compound, symmetry, system, functional, remark, total magnetic moment per atom [μB per atom], experiment
Au4 Mo1, No. 12, -, r²SCAN+SOC, -, 0.00, -
Bi2 Eu2 O1 Yb2, No. 139, "(001) plane strained biaxially by +4.5%, remaining dimensions unchanged", DFT (PBEsol), 4f moments left out, 2.00, -
tricobalt boride, No. 121, -, hybrid DFT (HSE06), -, 1.24, "Co3B (Fe3C type, Pnma): saturation moment per atom = 0.833 μB"
Fe2 Mn1 Ni2 Pt1, No. 99, (001) in-plane biaxial strain of -1%, DFT (r2SCAN), doubtful, 0.00, -
Co3 Ti1, No. 139, -, DFT (PBEsol), -, 0.73, -
Au5 Ni2, No. 139, P = 2 GPa, optPBE-vdW, -, 0.11, -
RuYF6, R-3m, on the lattice of RuAuF6, DFT (r2SCAN), -, 0.12, -
nickel, -, -, r²SCAN+SOC, -, 0.72, "saturation moment per atom = 0.61 μB (fcc, 0 K)"
Cu3 Ge1 Mn2, No. 194, -, DFT (r2SCAN), not the ground state, 1.40, -
Au2 V1, No. 191, with the lattice vectors of NbAu₂, OFR2, "doubtful: a missing or small moment may come from starting with too little spin, or none", 0.00, -
CrPd3, I4/mmm, at 7.5 GPa, DFT (r2SCAN), -, 0.83, -
Ba1 La1 Mn2 S5, No. 123, -, WC, -, 0.93, -
Fe2CoPt3, Cmmm, at 20 GPa, vdW-DF2, -, 1.36, -
Co3 Cu2 Ni2, No. 12, -, hybrid DFT (HSE06), -, 1.10, -
Rh3Ga, Fm-3m, -, LAK, -, 0.67, -
Er1 Li1 Ni1 Sn1, No. 216, -, DFT (r2SCAN), -, 0.75, -
CoC₄N₂H₄Cl₂, No. 65, -, r²SCAN+rVV10, -, 0.08, -
copper metavanadate, No. 2, (001) in-plane biaxial strain of -0.8%, DFT (PBEsol), -, 0.11, -
Sc3Ni2Si3, Cmcm, -, DFT (PBE), -, 0.00, -
Cr1 S2 Sn1, No. 166, parallel spins, HISS, -, 0.75, -
Cr1 Mn3 P4, No. 6, -, hybrid DFT (HSE06), -, 0.91, -
C6 Cs2 Li1 N6 Os1, No. 225, -, HSE12, -, 0.06, -
Co2 Pt5 Zr1, No. 139, in the ferromagnetic phase, DFT (PBEsol), -, 0.58, -
Ag3 Cr1 Te4, No. 215, -, DFT (r2SCAN), -, 0.14, -
CmCl₃, No. 176, strained +3.6% in shear between [112̄0] and [11̄00], DFT (PBEsol), -, 1.75, -
In5 La1 Mn1, No. 123, (100) in-plane biaxial strain of -1%, rMS-RPBEl, -, 0.43, -
C1 Cr4 S1 Zn2, No. 164, -, DFT-LDA, not the ground state, 0.23, -
Co3 Fe3 Mn2, No. 69, -, hybrid DFT (HSE06), -, 2.69, -
B1 Co6 Sn2, No. 189, -, DFT (r2SCAN), -, 0.87, -
Ba3 Mn1 O6 Sb2, No. 164, P = 3 GPa, PBEsol+SOC, -, 0.37, -
Fe1 Hg1 Pt6, No. 123, -, vdW-DF-C09, -, 0.52, -
Ti2Cu3Al, Cmmm, -, optB88-vdW, -, 0.23, -